DFT results

Calculations on the (001) surface of Ba2MgO3 (space group C2/c) (film thickness 6.2 Å) with r²SCAN yield a calculated energy band gap of 2.99 eV.
With r²SCAN, we obtain for a thin (100)-oriented layer of BaPdGe3 (t ≈ 9 Å, outermost Pd atoms replaced with Rh) a work function φ of 3.64 eV.
Calculations on the point defect N_O in AcOH (space group R-3m) (on 1 of 8 sublattice sites) with r²SCAN (remark: doubtful: the run may have ended in a false, metastable or unconverged electronic or spin state) yield a largest on-site spin moment of 0.715 μB.
With HSE12s, we obtain for the (10-10) surface of HfTaGaC (space group P-3m1) (film thickness 13.7 Å) a calculated energy band gap of 0.00 eV.
Calculations on the point defect Pb_Ga in HfZn3Ga3 (space group R-3m) (on 1 of 12 sublattice sites) with PET-MAD-S 1.6 (machine-learned potential) yield an energy of substitution of 0.84 eV.
With PBEsol, we obtain for the (100) surface of SrFeCoSi2 (space group I-4m2) (film thickness 5.9 Å) a density of states N(E) averaged over approximately EF ± 0.2 eV of 0.769 states/eV per atom, a spin polarization P close to the Fermi level of -31.86 % and a largest on-site spin moment of 1.679 μB.
Calculations on a thin (11-20)-oriented layer of KZnP (thickness ≈ 10 Å, indices referred to the ordered cell, Cs substituted for the outermost K) with PBEsol yield an electron affinity of 2.00 eV.
With r²SCAN+SOC, we obtain for the (100) surface of Ta3NbV (space group C2/m) (film thickness 13.2 Å) (remark: doubtful: it includes the strain energy of another functional's geometry) a surface energy σ of 2.78 J/m2.